- GaAl2AsSb2 (space group P3m1, no. 156): PBE lattice constant a 4.290 Å, lattice constant c 10.48 Å
- InGaSSe (space group R3m, no. 160): PBE+D3(BJ) hole mass (harmonic mean over directions) 0.246 m_e
- V6FeNi (space group Pm-3, no. 200), Mn dopant on a Fe site (Mn_Fe), 1 in 4: PBE density of states within about 0.4 eV of the Fermi level 1.039 states/eV per atom
- GeSiO4 (space group Pmmm, no. 47), Fe dopant on a Ge site (Fe_Ge) (site 1 of 2), 25% Fe: RPBE calculated widest gap near the Fermi level 0.572 eV, calculated gap between filled and empty levels 0.572 eV
- Cd4SSe3(010) surface (space group Cm, no. 8), 10.8 Å film: Stillinger-Weber (force field) surface energy 0.81 J/m²
- Ba3HfTi2O9 (space group Pmm2, no. 25), neutral Ba vacancy (V_Ba) (site 2 of 2), 30-atom cell, from the pure elements: MACE-MPA-0+D3(BJ) (machine-learned potential) formation energy 9.02 eV
- CdAlGaTe4 (space group I-4): LDA elastic constant C33 54.20 GPa, elastic constant C44 28.10 GPa, highest zone-centre vibration of the computed cell 331.5 cm⁻¹, energy of mixing from CdAl2Te4 and CdGa2Te4 in the I-4 structure 2.366 meV/atom, Poisson's ratio (Hill average) 0.266, longitudinal speed of sound in a polycrystal 3.313 km/s
- rhombohedral WS2, 2D sheet, 1 layer: PBEsol+D3(BJ)-ATM+SOC electron affinity 3.85 eV
- Ta2NbIr (space group Fm-3m, no. 225): WC density of states within about 0.4 eV of the Fermi level 0.550 states/eV per atom
- VIr3(100) surface (space group I4/mmm, no. 139), 7.6 Å film: PBEsol work function 5.09 eV
- TiCo2InN (space group P4/mmm, no. 123): PBEsol volume 12.1 Å³ per atom
- RhAg3 (space group Cmmm): revTPSS density of states within about 0.4 eV of the Fermi level 0.665 states/eV per atom
- In2SeS (space group R3m): SevenNet-l3i5+D3(BJ) (machine-learned potential) (remark: without LO-TO splitting) highest zone-center phonon frequency 263 cm⁻¹
- Hf2CO (space group R-3m), neutral O vacancy, 28-atom cell, from the pure elements: r²SCAN (remark: doubtful) formation energy 4.70 eV
- Na4Li2MnCl8 (space group I4/mmm), neutral Li-on-Na antisite, 30-atom cell: r2SCANh calculated widest gap near the Fermi level 5.199 eV, calculated gap between filled and empty levels 5.199 eV, net spin moment of the cell 10 μB, largest spin moment on one atom 4.503 μB
- Ga2TeSe (space group P-6m2, no. 187), Sb dopant on a Te site (Sb_Te), 1 in 8: PBE+D3(BJ) lattice constant a 3.934 Å, lattice constant c 16.26 Å, mean distance from the doped site to its 3 nearest neighbours 2.619 Å, change in volume per atom -1.078 %